4H-SiC in P6_3mc, #186, F interstitial defect adjacent to a vanadium substitutional on Si, 4H polytype, charge 0, on the Si site with 4 C at 1.89 to 1.90 Å, atom: V with 1 F at 1.90 Å and 4 C at 1.94 to 1.99 Å, part of the defect | HSE06 ΔSCF on r²SCAN geometries (remark: such values missed their lab check, which had only other elements) | core-level V 2p binding-energy shift relative to vanadium (V, not a vacancy) on Si's site at charge +1: -0.29 eV